compound  theory  d_min(adatom–Zn) at the lowest-energy adsorption site [Å]  h_ad at the global-minimum site (zero at the clean surface's outermost atom) [Å]  Bader charge at the preferred adsorption site [e]  adatom local spin magnetic moment, magnitude, by Hirshfeld analysis at the energetically most favorable site [μB]
a single Ta adatom on Zn(0001)  r²SCAN+rVV10  2.41  1.61  0.53  0.00